First-principles data

Calculations on Ir(CH2CHCH2)2* dissociation to Ir(CH2CHCH2)(CH2CHCH)* + H* at the (100) surface of iridium with RPBE//rev-vdW-DF2 (remark: this method puts whole depositions too far uphill) yield a reaction energy at infinite separation of the adsorbed species of -0.52 eV.
Calculations on the reaction Al(N(CH3)2)2(iPr-amd)* → Al(N(CH3)2)2* + iPr-amd* on Al-terminated NiAl(100) (iPr-amd: N,N'-diisopropylacetamidinate) with optB88-vdW//rev-vdW-DF2 (remark: this method puts whole depositions too far uphill) yield a reaction energy at infinite separation of the adsorbed species of -0.91 eV.
Calculations on splitting of CH3OH* into CH3* and OH* on the (111) face of rhodium with preadsorbed oxygen at 11.9 × 10¹⁴ cm⁻² (surface cell area 1.01 nm²) with r2SCAN+rVV10//rev-vdW-DF2 (remark: not checked against measurements; the slab's lower magnetic state isn't used) yield a reaction energy at infinite separation of the adsorbed species of 0.92 eV.